Calculated properties

crystal; symmetry; system; method; remark; result; experiment
In4TeSeS2; P3m1; neutral Te vacancy, under -1.5% of biaxial strain in the (0001) plane (on the ordered crystal's own axes), 32-atom cell, from the pure elements; r2SCAN+D3(BJ)+SOC; doubtful: it includes the strain energy of another functional's geometry; E_form 1.33 eV; -
SbScSe2Te; #160; -; HSEsol; -; calculated lowest direct band-gap energy E_dir 0.996 eV; -
AlIrNb6; #200; -; PW91; -; bulk modulus B 192 GPa; -
MoGe2 (molybdenum digermanide); -; (001) film, ~8 Å thick; DFT (r2SCAN); -; D(E) averaged from about 0.2 eV below to about 0.2 eV above EF 0.567 states/eV per atom; -
Sb2Se25; #5; large pair separation; DFT-PBEsol; -; "cell length a 12.76 Å; unit cell dimension b 12.43 Å; c 8.545 Å; shortest Sb···Sb pair distance d_min 4.115 Å"; -
NiAs-type NiTe; P63/mmc; (10-10) surface, 13.8 Å film; DFT-PBE; -; calculated VBM–CBM gap 0.00 eV; -
Ge2Si6VW3; #12; Ga_Si (next to 1 Ge, 4 Si, 3 V and 2 W), 1/18 substitution; DFT-PBEsol; -; substitutional energy 0.66 eV; -
ZrS2 (zirconium disulphide); #164; sheet, layer count 3; HSE06@PBE; -; calculated lowest direct band-gap energy E_dir 2.783 eV; -
(11-20)-oriented ferroelectric lithium metatantalate surface; -; film thickness 5.2 Å; DFT-PBE; -; surface energy γ 0.91 J/m²; -
Li2TiO3 (lithium metatitanate); #71; (010) surface, film thickness 3.9 Å; PBEsol+U; -; EA 2.30 eV; -
GeSSb2Te3; #160; sheet, number of layers: 1; rev-vdW-DF2; -; cleavage energy 0.37 J/m²; -
Sn2SSe; Pmn21; -; hybrid DFT (HSE06); -; calculated lowest direct band-gap energy E_dir 1.507 eV; -
Cd3HgZn4Se8; R3m; -; Stillinger-Weber (force field); -; "Hill shear modulus 28.09 GPa; Hill-averaged Young's modulus 72.90 GPa; stiffness matrix element C11 109.5 GPa; stiffness matrix element C12 44.23 GPa; stiffness matrix element C13 35.74 GPa; stiffness matrix element C33 93.26 GPa"; -
TiRuO4; Cmmm; (100) surface, 9.7 Å film; CHGNet 0.3.0 (machine-learned potential); -; surface energy γ 0.63 J/m²; -
hexagonal Li3Sb; P63/mmc; -; WC; -; average electron effective mass 0.28 m0; -
(100)-oriented Cd3SeTe2 surface; #119; film thickness 6.8 Å; HSE06@PBE; -; calculated lowest direct band-gap energy E_dir 2.066 eV; -
CuAl2O2S2; Imma; -; DFT-PBEsol; -; "cell length a 5.931 Å; unit cell dimension b 7.169 Å; c 8.487 Å"; -
CN5Zr6; #10; O_N (site 3 of 3), 1/10 substitution; DFT (r2SCAN); -; D(E) averaged from about 0.4 eV below to about 0.4 eV above EF 0.300 states/eV per atom; -
Sn3GeO8; P2/m; neutral Ge-on-Sn antisite (site 2 of 2), 24-atom cell, from the pure elements; PBE+D3(BJ); -; E_form 0.45 eV; -
CdMgS2; #156; -; r2SCAN+rVV10; -; calculated lowest direct band-gap energy E_dir 2.470 eV; -
(001)-oriented CsGaS2-mC16 surface; #15; film thickness 11.1 Å; DFT-PBE; -; EA 2.59 eV; -
GeSi; #8; S_Ge (site 5 of 5), 1/15 substitution; PET-OMat-S (machine-learned potential); -; substitutional energy 1.30 eV; -
3R-tungsten(IV) sulfide; -; sheet, layer count 4; DFT-PBE; -; calculated lowest direct band-gap energy E_dir 1.768 eV; bulk WS2 (3R, R3m): smallest direct gap = 2.06 eV (77 K, A exciton transition energy, exciton binding not added)
InP2Y; #166; -; DFT-PBE; without LO-TO splitting; highest Γ-point phonon frequency 287 cm-1; -
(100)-oriented AsNbPTa surface; #44; film thickness 5.0 Å; DFT-PBEsol; -; surface energy γ 2.69 J/m²; -
O10Ta3V; #6; F_O (site 1 of 10), x_F = 10%; DFT-PBEsol; -; "calculated largest Eg near the Fermi energy 1.318 eV; calculated HOMO-LUMO energy gap ΔEHL 0.000 eV"; -
FePtNi; P3m1; (11-20) surface, 5.3 Å film; DFT-PBE; -; "D(E) averaged from about 0.2 eV below to about 0.2 eV above EF 1.148 states/eV per atom; near-EF spin polarization -63.54 %; highest spin magnetic moment among all atomic sites 3.056 μB"; -
AlP; R-3m; (0001) surface, 19.7 Å film; PET-OMAD-S (machine-learned potential); -; surface energy γ 1.20 J/m²; -
(110)-oriented AlNbRu2 surface; #123; film thickness 8.8 Å; PW91; -; work function φ 4.60 eV; -
Ge2Si3; #12; P_Ge (next to 3 Ge and 1 Si), 1/12 substitution; DFT (r2SCAN); -; "cell length a 6.777 Å; unit cell dimension b 3.900 Å; c 16.00 Å; mean dopant-site bond length (CN = 4) 2.367 Å; ΔV_atom/V_atom -0.774 %"; -
(11-20)-oriented 2H-carborundum surface; -; H-terminated 7.7 Å slab; PBE+D3; -; EA 2.12 eV; -
ZrBr3 (zirconium(III) bromide); #193; -; SCAN; -; D(E) averaged from about 0.4 eV below to about 0.4 eV above EF 0.225 states/eV per atom; -